Computed values

With r2SCAN+rVV10, we obtain for the reaction Ga (adatom) + Ge (top layer) → Ga (top layer) + Ge (adatom) (an adatom's exchange into the top layer) on bare Ge(001)-2×1 surface (2.56 nm² cell) (remark: not checked against measurements) an activation energy of 0.86 eV and a reverse reaction barrier of 0.50 eV. With PW6B95-D3(BJ)//ωB97X-D3(BJ), we obtain for the reactant complex of the gas-phase oxidative addition Rh(C2H4)Cp + NH3 → RhH(C2H4)(NH2)Cp (singlet) (remark: not checked against measurements) a relative enthalpy at 298 K (vs. separated reactants) of -100.2 kJ mol⁻¹. Calculations on interstitial N in alpha-quartz SiO2 [P3221] (net spin 1 μB at charge 0 and 0 μB at charge -1) with HISS (remark: such values missed their lab check) yield an E_rel (q = 0, from the q = -1 geometry) of 2.67 eV, a Huang-Rhys parameter for charge state 0, from the relaxed geometry of charge state -1 of 100, an effective phonon frequency ħΩ for charge state 0 in the 0/-1 configuration coordinate diagram of 23 meV, an E_rel (q = -1, from the q = 0 geometry) of 2.09 eV, a Huang-Rhys parameter for charge state -1, from the relaxed geometry of charge state 0 of 56 and an effective phonon frequency ħΩ for charge state -1 in the 0/-1 configuration coordinate diagram of 33 meV. Calculations on the reaction 1/2 F2(g) → F(surface) on initially bare TiN(100), after adsorbing 22.4 F per nm² (0.71 nm² cell) with r2SCAN+rVV10 (remark: not checked against measurements; a rebuilt layer, which a real surface needn't reach; the slab may be too thin) yield a mean differential reaction energy over the range from zero to this coverage of -4.01 eV and an average reaction energy from 16.8 per nm² to this coverage of -3.99 eV. Calculations on Al-terminated L10 TiAl(110) with a flat, clean surface (primitive surface cell) with r2SCAN + Boltzmann transport (remark: this method missed its lab check on pure metals) yield a drift-momentum loss fraction 1 − p on electron scattering (specular = 0) of 0.065, a resistivity size-effect coefficient per surface, Δρ × t, thick-film limit, average over current directions of 1.07 μΩ cm nm, a thickness-normalized surface resistivity contribution, Δρ·t per surface, thick film, [11̄0] current direction of 1.51 μΩ cm nm, a thickness-normalized surface resistivity contribution, Δρ·t per surface, thick film, [001] current direction of 0.63 μΩ cm nm, an unrelaxed 1 − p, with p the Fuchs specularity parameter (0 for specular reflection) of 0.085 and a Δρ·d per surface, thick-film limit, p = 0 of 16.43 μΩ cm nm. Calculations on the Ge interstitial in diamond cubic Si [Fd3̄m] (charge +1, spin 1/2, about C3v symmetry, nucleus: Si with 4 Si at 2.35 to 2.41 Å, 2.97 Å from the atom with the most spin, mean of 3 alike) with r2SCAN on HSE06 geometries (remark: this charge is never the stable one; probably depends on the cell's size; the isotropic part lacks core polarization) yield an A_iso(²⁹Si) of -12.3 MHz and a ²⁹Si dipolar hyperfine coupling T (A∥ = a_iso + 2T) of -1.08 MHz. Calculations on the N interstitial in ScAl₃ [Pm3̄m] (most stable site, N next to 4 Al and 2 Sc, N taken from NH3 with release of H2) with r2SCAN (remark: not checked against measurements) yield a solution energy without ZPE correction of 0.34 eV and a dissolution energy including zero-point vibrational energy of -0.09 eV. With ωB97M-V//ωB97X-D3(BJ), we obtain for gaseous WF2(NH2) (name: amidodifluorotungsten) a W 6s component of the MO hosting the attached electron after geometry relaxation of the anion of 47 %, a W 5d component of the MO hosting the attached electron after geometry relaxation of the anion of 44 %, a contribution from outside the free atoms' occupied shells to the extra electron's orbital in the optimised anion of 7 % and a root-mean-square orbital radius r_rms of the excess electron (relaxed anion) of 2.2 Å. With r2SCAN+SOC, we obtain for L10 ZnPd (remark: not checked against measurements) a (ħω_p,a)² of 40.3 eV² and a (ħω_p,c)² of 83.5 eV². Calculations on wurtzite ZnO with Mg on 33.3% of the cation sites (stress-free, one quasi-random Zn32Mg16O48 cell) with r2SCAN+rVV10 (remark: not checked against measurements) yield a kt^2 of 12.8 %. With HSE06 on r2SCAN geometries, we obtain for an extra K atom in amorphous SiOₓ with x = 1.5 (charge +1, Fermi level at mid-gap, mean over cells' lowest sites) (remark: not checked against measurements; the glass is a bond-switching model) a solution energy relative to an isolated K atom of -2.32 eV. Calculations on V_O defect in amorphous In-Ga-Zn oxide, In/Ga/Zn = 1/2/1 (32 sampled sites that can trap electrons, Fermi level at the conduction band minimum) with HISS (remark: a learned potential made the glass; not checked against measurements) yield a percentage of sites with q = 0 as the lowest-energy charge state of 91 % and a percentage of sites with q = +2 as the lowest-energy charge state of 9 %. With rev-vdW-DF2//r2SCAN+rVV10, we obtain for RuCp2 adsorbed on bare monoclinic HfO2(001) (coverage 0.95 per nm², intact) (remark: not checked against measurements; the surface is metastable, as it has a lower form; a bond of the surface opens) an E_ads (negative for stable adsorption) of -0.96 eV. With HSE06 on r2SCAN geometries, we obtain for nickel interstitial in hydrogenated silicon nitride glass (SiN:H), 20 at.% hydrogen (charge +1, Fermi level at mid-gap, mean over cells' lowest sites) (remark: not checked against measurements; the glass is a bond-switching model) a solution energy relative to an isolated Ni atom of -2.59 eV. With ωB97M-V//ωB97X-D3(BJ), we obtain for dissociative electron attachment to gas-phase SiCl(NH₃) yielding Cl⁻ and Si(NH₃) (remark: not checked against measurements) a 0 K thermochemical limit for the reaction of 0.82 eV. With PBEsol on HSE06 geometries, we obtain for a vacancy of As next to a vacancy of Ga in zinc-blende GaAs [F-43m] (charge -1, spin 1/2, about Cs symmetry, nucleus: As with 4 Ga at 2.44 to 2.49 Å, 2.47 Å from the atom with the most spin, mean of 2 alike) (remark: this charge is never the stable one) a spin density integrated over the atom's Voronoi cell of 0.037 electrons. With HSE06, we obtain for the oxygen vacancy complexed with NH in the vicinity of the SiO₂/InGaZnO₄ interface (both amorphous, model 2) (3.2 Å into the amorphous InGaZnO4 from interface 1) (remark: one site in one model; a nearby site is lower; a lower state of another sort isn't counted; a lower structure may be missing; the passivant doesn't stay bonded at the defect; includes a wider rearrangement of the stack; not checked against measurements) a binding energy (positive if bound) relative to a free NH radical, charge +2 before and after of 2.88 eV and an energy released on binding a free NH radical with the Fermi level at the top of the amorphous InGaZnO₄ valence band of 2.88 eV. With r2SCAN+rVV10, we obtain for the reaction Al-O + HF → Al-F + H-O of one molecule with one Al-O bond in amorphous Zr2Al2O7 (at one 2 Å bond picked as typical, with the attacked Al bonded to 6 O, and the leaving O to 2 Al and 1 Zr at angles of 98° and 126° to the bond) (remark: a learned potential made the glass; other bonds change too; the molecule falls apart with no barrier) a ZPE-corrected minus uncorrected reaction energy (both measured from the free gas and the empty glass) of 0.14 eV. Calculations on InGaZnO₄:Sb (R3m, 11.1% substitution on the Zn site, [Sb] = 1.4×10²¹ cm⁻³) (crystal with Ga and Zn in separate layers, periodic array of neutral dopants, at the undoped r2SCAN lattice, no spin-orbit coupling) with HSE06 on r2SCAN geometries (remark: this method missed its lab check) yield a Burstein–Moss shift of the undoped host at the same electron concentration in the rigid-band approximation of 1.341 eV, a m*e,opt of the undoped host in the RBA at matched carrier density of 0.455 m_e and an unscreened plasma energy of the undoped host in the rigid-band approximation at the same electron concentration of 2.03 eV. Calculations on amorphous indium zinc oxide (2:1 In:Zn) with one O replaced by N (at an O site originally bonded to In at 2.09 Å, In at 2.09 Å, In at 2.12 Å) with DD-PBE0 (remark: a learned potential made the glass; not checked against measurements, and a related check on crystals missed; a single hole may be bound too weakly; one site in one model; includes a lasting rearrangement of the glass) yield a (0/-) defect level below the bottom of the conduction band of 0.34 eV and a (0/-) defect level above the top of the valence band of 2.15 eV. Calculations on the reaction SiH2Cl2(g) → SiHCl2* + H* (dissociative adsorption; SiHCl2 goes to the Ge atom and H to the Si atom) at neighbouring atoms of two dimers in one row (bare Si and bare Ge) on bare Si(001)-2×1 surface (2.36 nm² cell) with transition-state theory on r2SCAN+rVV10 (remark: this method missed its lab check on barriers; the path was followed in a higher electronic state) yield a log10 of the rate coefficient in s⁻¹ for crossing the barrier out of the adsorbed state at 800 °C of 10.2 and a log10 of the rate coefficient in s⁻¹ for crossing the barrier out of the adsorbed state at 1000 °C of 10.4. Calculations on the reaction [C2H3O2]* + Ti(NMe2)4 → NMe2* + [C2H3O2]Ti(NMe2)3 (Ti(NMe2)4 = tetrakis(dimethylamido)titanium) at a full inhibitor layer of acetic acid (bound by AcOH + NH2* → C2H3O2* + NH3; 4.3 per nm²) on amorphous Si3N4 with 4.3 NH2 and 4.3 NH per nm² (1.16 nm² cell, gas at 10 Pa) with transition-state theory on r2SCAN+rVV10 (remark: not checked against measurements; its edge-sharing tetrahedra may be unusually reactive; one patch of a glass that a learned potential made; the slab has a lower form; with estimated vibrations) yield a log10 of the first-order pre-exponential factor for reaction of the adsorbed species in s⁻¹ at 250 °C of 10.2 and a base-10 logarithm of the unimolecular rate constant from the adsorbed state in s⁻¹ at 250 °C of -17.6. With r2SCAN, we obtain for Cl at the Σ11 [11̄0] symmetric tilt grain boundary with (113) boundary plane in fcc Rh (substituting for Rh, 2.78 solute atoms per nm²) a minimum Cl–Rh separation of 2.34 Å, a net atomic charge of the Cl solute from Bader analysis of -0.41 e and a grain boundary expansion relative to the clean boundary, measured along the boundary normal of 0.07 Å. Calculations on an O atom (bonded to 2 In and 1 Ga; 3.28 Å from the defect) at an O vacancy holding one H (charge -1; as H on metal; the missing O was bonded to 2 In and 1 Ga; nearest metals Zn at 1.7 Å, In at 2.0 Å, In at 2.5 Å, Zn at 3.0 Å and Ga at 3.5 Å) in amorphous InGaZnO₄ generated with a cooling rate of 270 K/ps with r2SCAN (remark: such values missed their lab check; a learned potential made the glass; it may ionize in a larger cell; metals trap two of the electrons, and in HSE06 such forms are almost never as stable as charge +1) yield a ¹⁷O quadrupole coupling C_Q (eQV_zz/h) of 5.67 MHz and a quadrupolar asymmetry parameter ηQ of 0.34.